Computed values

Compound  System  Functional  Remark  log10(k_max / s⁻¹) at 300 °C in 100 Pa N2, with k_max an upper bound on the rate constant
gas-phase reaction Al(iPr-amd)Cl2 → AlCl2 + iPr-amd  iPr-amd: N,N'-diisopropylacetamidinate  a collision-limit estimate on ωB97M-V//PBE0-D3(BJ) with Lindemann falloff  not checked against measurements  -28.2
gas-phase reaction MoOBr4 → MoOBr3 + Br  -  a collision-limit estimate on CCSD(T)//PBE0-D3(BJ) with Lindemann falloff  not checked against measurements  2.7
gas-phase reaction Al(CH3CH(CH2)CH3)2(hfac) → Al(CH3CH(CH2)CH3)2 + hfac  hfac: hexafluoroacetylacetonate  a collision-limit estimate on ωB97M-V//PBE0-D3(BJ) with Lindemann falloff  not checked against measurements  -32.2
the gas-phase reaction Al(CH3CH(CH3)O)Cl2 → Al(CH3CH(CH3)O)Cl + Cl  -  a collision-limit estimate on PBE0-D3(BJ) with Lindemann falloff  not checked against measurements  -26.3
gas-phase reaction Al(CH3CH(CH3)O)(CH3)2 → Al(CH3CHO)(CH3)2 + CH3  -  a collision-limit estimate on CCSD(T)//PBE0-D3(BJ) with Lindemann falloff  not checked against measurements  -12.8
gas-phase reaction cyclo[C(CH(CH3)2)CH2CH2CH(CH3)CH2CH] → cyclo[C(CH(CH3)2)CH2CH2CH(CH3)CHCH] + H  -  a collision-limit estimate on r2SCAN-D4//PBE0-D3(BJ) with Lindemann falloff  not checked against measurements  -12.3
gas-phase reaction Hdmpd → CH3C(CH3)CHCCH2 + CH3  Hdmpd: 2,4-dimethyl-1,3-pentadiene, dmpd: 2,4-dimethylpentadienyl  a collision-limit estimate on CCSD(T)//PBE0-D3(BJ) with Lindemann falloff  not checked against measurements  -14.0
the gas-phase reaction AlH2(CH3O) → AlH(CH3O) + H  -  a collision-limit estimate on r2SCAN-D4//PBE0-D3(BJ) with Lindemann falloff  not checked against measurements  -13.9
gas-phase reaction MeCpH → cyclo[C(CH2)CH2CHCHCH] + H  MeCpH: 1-methylcyclopentadiene  a collision-limit estimate on CCSD(T)//PBE0-D3(BJ) with Lindemann falloff  not checked against measurements  -14.8
gas-phase reaction Al(CH3)2Cp → Al(CH3)Cp + CH3  -  a collision-limit estimate on CCSD(T)//PBE0-D3(BJ) with Lindemann falloff  not checked against measurements  -11.1
gas-phase reaction Al(CH3CH(CH2)CH3)F2 → AlF2 + CH3CH(CH2)CH3  -  a collision-limit estimate on ωB97M(2)//PBE0-D3(BJ) with Lindemann falloff  not checked against measurements  -11.2
gas-phase reaction CH2CCHCCH → CHCCHCCH + H  -  a collision-limit estimate on ωB97M(2)//PBE0-D3(BJ) with Lindemann falloff  not checked against measurements  -15.8